perturbation theory (r2SCAN) predicts that Au<sub>3</sub>Ge<sub>2</sub>Si<sub>3</sub>P<sub>6</sub> in I-43m, cubic (temperature: 900, bands: hse06, carriers: holes, doping: 19) has an ε<sub>∞</sub> (AMSET input) of 21.1.

DFT (r2SCAN) gives In<sub>6</sub>Sn<sub>5</sub> in I4/mmm, tetragonal a transport spin polarisation P<sub>t</sub> (negative for minority spin) of 0.00 %, a smallest principal plasma frequency of 7.05 eV, a largest plasma energy ħω_p along any direction of 9.31 eV, a ρ<sub>0λ</sub> of 9.0 10⁻¹⁶ Ω m², a ρλ figure of merit along the optimum axis of 7.8 10⁻¹⁶ Ω m² and a worst-axis ρλ product of 13.2 10⁻¹⁶ Ω m².

Experimentally, ZnSe (P63mc) has a band gap of 2.8 eV (wurtzite, 300 K, direct) and a density of 5.266 g/cm³ (wurtzite). hybrid DFT (HSE06) gives wurtzite ZnSe in P6<sub>3</sub>mc, hexagonal a computed smallest direct gap of 2.38 eV, a density of 5.17 g cm⁻³ and an energy above the lowest-energy combination of other phases of -536 meV per atom.

DFT (r2SCAN) predicts that SrZrN2 in R-3m (temperature: 300) has a maximum directional lattice thermal conductivity at 300 K from the Boltzmann transport equation with r2SCAN of 4.86 W/m-K, a lattice contribution to the thermal conductivity at 300 K (directional average, single isotope per element, r2SCAN + BTE) of 4.48 W/m-K, a r2SCAN BTE 4ph share of heat-carrying phonon scattering at T = 300 K of 24.6 %, a phonon mean-free-path at a normalised accumulated thermal conductivity of 0.5 at 300 K (Peierls–Boltzmann equation, r²SCAN) of 5.0 nm, a κ<sub>L</sub> along a at 300 K (BTE, r2SCAN) of 4.86 W/m-K and a phonon thermal conductivity along b at 300 K from r²SCAN Boltzmann transport calculations of 4.86 W/m-K.

r2SCAN+rVV10 gives K3(O2)Br in P4/mmm an incompressibility of 26 GPa.

DFT (r2SCAN) predicts that MgSnO<sub>2</sub>F<sub>2</sub> in Pmma, orthorhombic has a density of 5.05 g cm⁻³ and a cohesive energy of 4.88 eV/atom.

hybrid DFT (HSE06) predicts that CsMgF<sub>3</sub> in P6<sub>3</sub>/mmc, hexagonal has a computed smallest direct gap of 9.07 eV, a density of 4.59 g cm⁻³ and an energy above the lowest-energy combination of other phases of 24 meV per atom.

DFT (r2SCAN) gives CrMoN4 in Pmmn a shear elastic modulus of 224 GPa and a modulus of elasticity in tension of 551 GPa.

r2SCAN, with a core hole predicts that In<sub>2</sub>O in Pa-3, cubic has an average O 1s binding energy (core-hole method) of 527.69 eV and a span of 1s XPS binding energies over all oxygen sites of 0.00 eV.

DFT (r2SCAN) gives NaBe<sub>2</sub>Bi<sub>2</sub> in I4/mmm, tetragonal a formation enthalpy of 0.05 eV/atom.

r2SCAN, from the optical spectrum predicts that PdGaO<sub>2</sub> in R-3m, rhombohedral has a plasma frequency of the conduction electrons of 3.89 eV.

DFT (r2SCAN) predicts that YSc<sub>2</sub>Zr<sub>2</sub>N<sub>5</sub> in R-3m, rhombohedral has a mean atomic volume of 12.2 Å³ per atom.

DFT (r2SCAN) gives VO(PO<sub>4</sub>) in Imm2, orthorhombic a net magnetization of 0.00 μB per atom.

r2SCAN+rVV10 predicts that MgPb<sub>4</sub> in P-3m1, trigonal has a net magnetization of 0.00 μB per atom.

DFT (r2SCAN) predicts that chalcopyrite MgSiAs<sub>2</sub> has an incompressibility of 66 GPa.

Boltzmann equation in r2SCAN predicts that Tl<sub>4</sub>(TeO<sub>3</sub>)<sub>3</sub> in P3<sub>1</sub>, trigonal (temperature: 300) has an average phonon linewidth-to-frequency ratio at 300 K from the Boltzmann transport equation with r2SCAN of 21.27 %.

r2SCAN+rVV10 gives a (210)-oriented Sr<sub>2</sub>GaGeO<sub>6</sub> surface in Fm-3m, cubic a vacuum work function of 5.76 eV.

r2SCANh predicts that KHI<sub>2</sub> in I4/mcm, tetragonal has a formation enthalpy of -0.87 eV/atom.

r2SCAN, for the best-conducting or the mean polarisation predicts that Mg<sub>13</sub>GeO<sub>12</sub> in P4/nmm, tetragonal has a ħω_p of the lowest plasmon (most conductive polarisation or polarisation average) of 1.93 eV.

DFT (r2SCAN) predicts that SrLaGaSnO<sub>6</sub> in Pc, monoclinic has a net magnetization of 0.00 μB per atom.

DFT (r2SCAN) gives TiTaC<sub>2</sub> in R-3m, rhombohedral an incompressibility of 298 GPa.

DFT (r2SCAN) gives Pd<sub>25</sub>Ge<sub>9</sub> in P-3, trigonal an incompressibility of 170 GPa.

Meep, on r2SCAN with the gap of G₀W₀@r2SCAN gives Hf<sub>2</sub>Zr<sub>2</sub>Os<sub>2</sub>PdPtSb<sub>4</sub> in Pmm2, orthorhombic (gap: G0W0, wavelength: 365, period: 100, width: 30, height: 150) a wire-grid polarisation extinction ratio for 365 nm light of 52.5 dB and a wire-grid transmittance T at λ = 365 nm of 58 %.

HSE06+D3 predicts that (SOF<sub>3</sub>)(BF<sub>4</sub>) in R3m, rhombohedral has a computed band-gap energy of 7.35 eV.

DFT (r2SCAN) predicts that TiNb2AlB8 in P6/mmm has a shear elastic modulus of 192 GPa and a modulus of elasticity in tension of 460 GPa.

hybrid DFT (HSE06) gives Sr<sub>4</sub>PtAs<sub>2</sub> in I-42d, tetragonal a computed smallest direct gap of 1.57 eV.

r2SCAN+rVV10 gives Na3PSe4 in P-421c a shear elastic modulus of 9 GPa and a modulus of elasticity in tension of 25 GPa.

r2SCAN, from the optical spectrum gives Li<sub>4</sub>Au<sub>2</sub>InSn in P4/mmm, tetragonal a plasma frequency of the conduction electrons of 7.99 eV.

r2SCAN+rVV10 gives LiTe2 in Pa-3 (no spin) a density of 5.29 g cm⁻³, a cohesive energy of 2.62 eV/atom and an electronic density of states at the Fermi level N(E<sub>F</sub>) of 0.939 per eV per atom.

DFT (r2SCAN) gives a (110)-oriented NiTi<sub>2</sub>O<sub>5</sub> surface in Cmcm, orthorhombic a surface energy of 0.78 J m-2.

r2SCAN0, of the electrons alone, at long wavelengths gives Cs2GeO3 in Cmcm a refractive index anisotropy (Δn) of 0.039 and an optical index n of 1.649.

DFT (r2SCAN) gives Hf<sub>3</sub>ON<sub>3</sub> in Pm-3m, cubic an incompressibility of 249 GPa.